First-principles data

PBEsol on HSE06 geometries gives a gold atom occupying a zirconium lattice site in monoclinic ZrO$_2$ (space group P2$_1$/c) (charge 0, spin 1/2, about C1 symmetry, nucleus: Zr with 7 O at 2.06 to 2.25 Å, 4.77 Å from the atom with the most spin) (remark: this charge is never the stable one) a quadrupole coupling eQVzz/h of ⁹¹Zr of -31.9 MHz and a net spin on the atom (in its Voronoi cell) of 0.002 electrons.
r2SCAN on HSE06 geometries predicts that F on O's site next to Y on Zr's site in HfZrO4 (space group Pc) (polar orthorhombic phase, Hf and Zr in alternate (001) planes, charge -1, spin 1/2, on the O site with 1 Hf and 2 Zr at a mean 2.11 Å, about C1 symmetry, nucleus: Zr with 6 O at 2.11 to 2.40 Å and 1 F at 2.19 Å, with the most spin) (remark: not checked against measurements; this charge is never the stable one) has a quadrupole coupling eQVzz/h of ⁹¹Zr of 21.5 MHz.